First-principles data

[vdW-DF-C09] tetragonal Pt2VNiGe2 (space group P-4m2, No. 115): density of electronic states g(E) within roughly 0.2 eV on either side of the Fermi level = 0.992 states/eV per atom, electron spin polarization in an energy window around E_F = 19.06 %, maximum local spin moment = 1.088 Bohr magnetons